Computed values

formula, symmetry, case, method, remark, enthalpy of formation [eV/atom], experiment
Al2 Ba1 O6 Pb1, I-42m, -, r2SCAN, doubtful: it includes the strain energy of another functional's geometry, -2.46, -
B20 MnSi, P213, -, PBE, doubtful: it includes the strain energy of another functional's geometry, -0.47, formation enthalpy = -58.8 kJ/mol (298 K)
Ge1 Si1 Ta2, Pmmm, -, r2SCAN, -, -0.12, -
Fe2 Mn1 Ni8 Pd1, P4mm, -, PET-OMat-S (machine-learned potential), -, -0.09, -
Nb2 S8 Sn1 Ti1, P3m1, -, r2SCAN+D3(BJ)-ATM, -, -1.14, -
Fe1 Ni3, I4/mmm, -, PBE, doubtful: it includes the strain energy of another functional's geometry, -0.07, -
FeIrNi2, P-3m1, -, PET-OMat-S (machine-learned potential), -, 0.04, -
Mo1 S4 W1, -, 2D sheet, PBE, -, -0.89, -
Cu2 Ge1 Mg1 Te4, I-4, -, PBEsol, -, -0.22, -
Co1 Cu1 La2 Sb4, P-4m2, -, WC, doubtful: it includes the strain energy of another functional's geometry, -0.62, -
rock-salt GeS, -, -, PBEsol, doubtful: it includes the strain energy of another functional's geometry, -0.29, "GeS (orthorhombic, Pnma): formation enthalpy = -69 kJ/mol"
Ag1 Ir1, Cmmm, -, LDA, doubtful: it includes the strain energy of another functional's geometry, 0.42, -
TiGeCSi, P3m1, -, PBEsol, -, -0.01, -
C1 Ge1 Si2, P3m1, -, PBE, -, 0.35, -
Bi1 Pt1, Pm-3m, -, PBEsol, -, -0.03, -
Au2 Cu1 Sn1, Pmm2, -, r2SCAN+rVV10, doubtful: it includes the strain energy of another functional's geometry, 0.00, -
Al1 As1 B1 Sb1, R3m, -, PBEsol, -, 0.06, -
Al4 Ir1 Ni1 Ru2, R-3m, -, PET-OMat-S (machine-learned potential), -, -0.78, -
AuIn3, P42/mnm, -, LDA, -, -0.01, -
Hf5 N6 Zr1, P2/m, -, r2SCAN, -, -1.99, -
brookite (TiO₂), -, -, r2SCAN, doubtful: it includes the strain energy of another functional's geometry, -3.36, "formation enthalpy = -941.8 kJ/mol (brookite, 298 K)"
C1 Hf3 N3 Si1, P4mm, -, rSCAN, doubtful: it includes the strain energy of another functional's geometry, -1.21, -
B1 Hf4 In2 O1, P-3m1, -, AM05, doubtful: it includes the strain energy of another functional's geometry, -0.87, -
Br1 P1 Te2 Zn4, Pmm2, -, PET-MAD-S 1.6 (machine-learned potential), -, -0.56, -
Co4 Ge3 Nd2 Sn2, Cmcm, -, PBE, -, -0.33, -
C4 Ge1 Si5, R3m, -, MS2, doubtful: it includes the strain energy of another functional's geometry, 0.01, -
Ag3 Au3 Sn2, Pm, -, MACE-MPA-0 (machine-learned potential), -, -0.07, -
Fe1 Ge1 O5 Y1, P1, -, PBE+U, -, -2.49, -
alpha-LiGaO2, R-3m, -, PBEsol, -, -2.08, -
Ga2 La1 O6 Y1, R32, -, PBEsol, -, -2.79, -
GaTaS2Se2, Pm, -, PBE+D3(BJ), -, -0.71, -
Au1 Cu1 In8 Mn2, P422, -, MACE-MPA-0 (machine-learned potential), -, 0.00, -